DFT results

crystal, space group, case, method, remark, result
ordered Si0.5Ge0.125Sn0.375, P2, -2% biaxial strain in the (001) plane, r²SCAN, -, "near-Fermi-level density of states (DOS, window half-width ≈ 0.2 eV) 0.019 states/eV per atom; E_strained − E_unstrained 7.982 meV/atom; mean in-plane stress (negative in compression) -2.569 GPa"
ordered Na0.5Li0.5NbO3, R3, +2.4% biaxial strain in the (0001) plane, mBJ, doubtful, reciprocal of the direction-averaged inverse hole effective mass 4.022 m_0
SnC, P63mc, +1% biaxial strain in the (0001) plane, r²SCAN, -, (0001) out-of-plane strain -0.340 %
TaSi5C6, P31m, -, LDA, doubtful, "near-Fermi-level density of states (DOS, window half-width ≈ 0.4 eV) 0.254 states/eV per atom"
HgPbS2, P3m1, -, LDA, without LO-TO splitting, ω_max(Γ) 292 1/cm
Ti2SiGe, Pmmm, "+2.4% biaxial strain in the (100) plane, other dimensions held", PBE, without LO-TO splitting, ω_max(Γ) 333 1/cm
ordered In0.5Ga0.5P0.5As0.5, R3m, +1.2% biaxial strain in the (0001) plane, PBEsol, doubtful: the gap is so narrow that the bands may be crossed or inverted, calculated direct band gap 0.026 eV
BiMn2P2, P6_3/mmc, -, rev-vdW-DF2, -, formation energy from the elements 0.11 eV/atom
Fe3RuW2, Ama2, -, MACE-MPA-0 (machine-learned potential), -, atomic volume 12.8 Å3/atom
Si2N2O, Cmc21, -1% uniaxial strain along [001], PBEsol+D3, -, "E_strained − E_unstrained 1.237 meV/atom; uniaxial stress (+ tensile, − compressive) -2.919 GPa"
Si2GeN4, P21/m, +2% uniaxial strain along [100], LDA, doubtful, CBM effective mass 0.54 m_0
zinc-blende AlAs, F-43m, -4.5% biaxial strain in the (110) plane, GFN1-xTB (tight binding), -, E_strained − E_unstrained 31.55 meV/atom; mean in-plane stress (negative in compression) -4.989 GPa
ordered Sn0.5Ge0.5Se0.5Te0.5, R3m, +3.38% shear strain between [0001] and [1-100], r²SCAN, -, reciprocal of the direction-averaged inverse hole effective mass 0.103 m_0
B2 PdAl, -, -0.8% uniaxial strain along [110], MEAM (force field), -, "E_strained − E_unstrained 0.312 meV/atom; uniaxial stress (+ tensile, − compressive) -0.938 GPa"
Mn2ZnSe4, Fd-3m, -, PBE, -, "near-Fermi-level density of states (DOS, window half-width ≈ 0.4 eV) 0.527 states/eV per atom; spin polarization near EF 27.33 %; maximum local spin moment 3.612 μB"
BiSbSeTe2, -, "sheet, +1.5% biaxial strain in its plane", PBEsol, -, CBM effective mass 0.09 m_0